LDA (VWN) run on B2 RuSi, gallium replacing silicon, 1/16 substitution finished: density of states within about 0.4 eV of the Fermi level = 0.164 states/eV per atom
LAK run on titanium arsenide TiAs (P6₃/mmc, No. 194) finished: density of states within about 0.4 eV of the Fermi level = 0.528 states/eV per atom
DFT-r2SCAN run on ordered Hf₀.₅Zr₀.₅As (P6̄m2, No. 187), antimony replacing arsenic (next to 3 Hf and 3 Zr), 25% Sb doping finished: density of states within about 0.4 eV of the Fermi level = 0.472 states/eV per atom
DFT-PBEsol run on tantalum tungsten sulfide TaWS₄, two-dimensional crystal finished: density of states within about 0.4 eV of the Fermi level = 0.406 states/eV per atom
DFT-PBE run on WTaS3Se (P3m1), neutral Ta interstitial, 24-atom cell finished: density of states within about 0.4 eV of the Fermi level = 0.317 states/eV per atom
r²SCAN+rVV10 run on 1T-TiSe₂ finished: density of states within about 0.4 eV of the Fermi level = 0.256 states/eV per atom
SCAN run on Hf₃C₂N (Immm, No. 71) finished: density of states within about 0.4 eV of the Fermi level = 0.168 states/eV per atom
LAK run on Ba₃Pd₆P₃SbAs₂ (Cm, No. 8) finished: density of states within about 0.4 eV of the Fermi level = 0.324 states/eV per atom
r²SCAN+rVV10 run on Fe₂AsI (P4mm, No. 99), tin replacing arsenic, 25% Sn doping finished: density of states within about 0.4 eV of the Fermi level = 0.598 states/eV per atom, spin polarisation near the Fermi level = -23.22 %, net spin moment of the cell = 21.63 μB, largest spin moment on one atom = 2.747 μB
DFT (LDA) run on Mg-Al compound MgAl₃ (Cmmm, No. 65), neutral aluminum monovacancy (next to 8 Al and 4 Mg), 32-atom supercell (remark: doubtful: the k-mesh, or the interpolation on it, may be too coarse) finished: density of states within about 0.4 eV of the Fermi level = 0.397 states/eV per atom
DFT-PBE run on ordered InP₀.₅Sb₀.₅ (R3m, No. 160), cadmium replacing indium (next to 1 P and 3 Sb), 7.14% Cd doping finished: density of states within about 0.4 eV of the Fermi level = 0.142 states/eV per atom
DFT-PBE run on Ta-Nb-W compound Ta₅NbW₆ (Cm, No. 8) finished: density of states within about 0.4 eV of the Fermi level = 0.696 states/eV per atom, energy of mixing from NbW and TaW in the Amm2 structure = -4.840 meV/atom